1. Tm6WO12 [#148]: r²SCAN VB1–VB2 splitting 0.00 eV
2. Rb2Mg2S3 [#12]: r2SCAN+rVV10 VB1–VB2 splitting 0.41 eV
3. BiCdVO5 [#33]: r²SCAN VB1–VB2 splitting 0.00 eV
4. LiLaZr2N4 [Cmcm]: r²SCAN VB1–VB2 splitting 0.03 eV
5. K4BiIn3O8 [R-3m]: r²SCAN VB1–VB2 splitting 1.52 eV
6. C21H14BrFO2S [P-1]: r2SCAN+rVV10 VB1–VB2 splitting 0.23 eV
7. CsPO2S [P21/c]: r²SCAN VB1–VB2 splitting 0.00 eV
8. C14H14O3P2S [#2]: r2SCAN+rVV10 VB1–VB2 splitting 0.00 eV
9. KBiCdCl6 [#163]: r2SCAN+rVV10 VB1–VB2 splitting 0.00 eV
10. RbTlAl2Cl8 [#148]: r2SCAN+rVV10 VB1–VB2 splitting 0.31 eV
11. Rb3SbO4 [#121]: r2SCAN+rVV10 VB1–VB2 splitting 0.03 eV
12. B2O3 (boric oxide) [#12]: r2SCAN+rVV10 VB1–VB2 splitting 0.02 eV